Simulation summary

Formula  Case  Functional  Zn Bader charge [e]  Total Bader charge of the ligands [e]  Distance the Zn atom is displaced outwards [Å]  Shortest bond length between the Zn atom and the surface [Å]  Number of bonds anchoring the zinc atom to the surface that remain
ZnF2(110) slab  top Zn atom (originally bonded to 5 F) carrying 1 CF3COO (the surface has 1 F fewer), 1.65 nm² supercell  r2SCAN+rVV10  1.51  -0.72  0.15  2.04  5